First-principles data

- BaCa2MgSe4 [Cmcm], I substituting for Se (next to 2 Mg), 12.5% I: r2SCAN+rVV10 (remark: doubtful: the moment doesn't fit the electron count, so bands are partly filled on this k-mesh) total spin moment ms of the cell 0.878 μB, largest local spin magnetic moment μ_spin 0.176 μB